Crystal  Symmetry  System  Functional  Remark  Result
NbMo3  R-3m  -  PET-MAD-S 1.6 (machine-learned potential)  -  bulk modulus B0 170 GPa
Mn10B4GaGe  I422  -  DFT (PBEsol)  -  calculated E_gap 0.00 eV
VMoF6  R-3  neutral molybdenum on the vanadium site (Mo_{V}), 32-atom cell, from the pure elements  HSE06 hybrid DFT  doubtful: two programs disagree under PBEsol  formation energy E_f 3.50 eV
Sc3RuPt2  P4/mmm  -  r²SCAN+rVV10  -  DOS within ~0.4 eV of EF 0.392 states/eV per atom
CsRb3Ag2PAs  Pm  -  HLE16  -  electron band mass 0.37 m0
TaNb3Au2  Imma  -  PET-MAD-S 1.6 (machine-learned potential)  -  bulk modulus B0 148 GPa
Cd4ZnSSe4  R3m  (11-20) surface, 8.4 Å film  r²SCAN+D3(BJ)  doubtful: it includes the strain energy of another functional's geometry  surface energy σ 0.47 J m-2
Pd2Au4In3  -  thin (001)-oriented layer, about 8 Å thick (on the ordered crystal's own axes)  DFT (PBEsol)  -  calculated E_gap 0.00 eV
BaSrSeTe  R3m  (11-20) slab, 11.6 Å film  r2SCAN meta-GGA  -  average nearest-neighbor distance 3.169 angstrom; film thickness t from the outermost nuclear positions 9.741 angstrom; shortest interatomic distance 3.046 angstrom
β-ferrous sulphate  -  neutral hydrogen in an interstitial position (H_{i}), 48-atom cell  r2SCAN meta-GGA  -  net spin magnetization integrated over the cell 31 Bohr magnetons; highest spin magnetic moment among all atomic sites 3.498 Bohr magnetons
TaCoCuAl  P4mm  -  DFT (PBEsol)  -  volume per atom 13.0 Å³ per atom
Y5AgIn4  P4/mmm  (110) surface, 10.0 Å film  HSE06 hybrid DFT  -  workfunction 3.49 eV
Nb2W2Mo3  C2/m  (100) slab, 9.9 Å film  r²SCAN+SOC  -  DOS within ~0.2 eV of EF 0.764 states/eV per atom
Ti6CN2O3  C2/m  (100) slab, 6.4 Å film  MACE-MPA-0 (machine-learned potential)  -  surface energy σ 1.23 J m-2
Au7Ag2  P-31m  (10-10) slab, 8.6 Å film  DFT-LDA  doubtful  DOS within ~0.2 eV of EF 0.203 states/eV per atom
Na2Nb2Se3Te  Cm  -  HSE06 hybrid DFT  -  calculated E_gap 0.91 eV